gas-phase dissociation Hf(MeCp)2Me⁺ → Hf(MeCp)2 + CH3⁺ by ωB97M-V//ωB97X-D3(BJ) (remark: not checked against measurements; a ground state's spin is unsure) -> dissociation energy at 0 K 7.69 eV
gas-phase dissociation TiCl(NMe2)⁻ → Ti(NMe2) + Cl⁻ by ωB97M-V//ωB97X-D3(BJ) (remark: not checked against measurements; a ground state's spin is unsure) -> dissociation energy at 0 K 2.34 eV